Ru2Cr (10-10) surface [#194], 14.2 Å thick film by DFT (PBEsol) → surface energy γ 3.08 J/m2
SnAu2Ti [#123], Sn_Au×, 32-atom supercell, elemental reference states by DFT (PBEsol) → energy of formation 0.00 eV